{"compound": "tetragonal CsGaRe2O6", "space_group": "P4/mmm, tetragonal", "system": "N_O (4-fold site), 16.7% N", "method": "WC", "remark": "doubtful", "spin polarization near EF [%]": -14.98, "net spin magnetization integrated over the cell [μB]": 0.539}
{"compound": "rhombohedral PtPd2Ni", "space_group": "R3m, rhombohedral", "method": "DFT (LDA)", "spin polarization near EF [%]": -23.57, "highest spin moment of any atom [μB]": 0.709}